{"compound": "HfO2 (amorphous, 6.7 surface F per nm²)", "system": "surface Hf atom (bonded to 4 O and 2 F, and to Cl of the adsorbate; 3.2 Å below the adsorbate-free surface's top heavy atom) beside intact adsorbed HfCl4, coverage 0.84 per nm²", "method": "HSE06 ΔSCF on r2SCAN+rVV10 geometries", "remark": "its lab check passed, but had no case like this; one small patch, and a learned potential made the glass; the surface is metastable, as it has a lower form; its calibration, in a metal, may not carry over; a bond of the surface opens; less sure for a transition metal in a compound", "EB(Hf 4f7/2) (adsorbate-free surface E_vac = 0, calibrated to one experimental line) [eV]": 22.72}